DFT results

formula, system, functional, remark, quadrupole coupling C_Q of ⁷¹Ga [MHz], field-gradient asymmetry η
amorphous InGaZnO4 quenched at 270 K/ps, "Ga atom (bonded to 4 O at 1.84 to 1.91 Å), defect-free, melt-quenched sample 2", r2SCAN, "such values missed their lab check; a learned potential made the glass; the sign means little, as η is near 1", -17.2, 0.91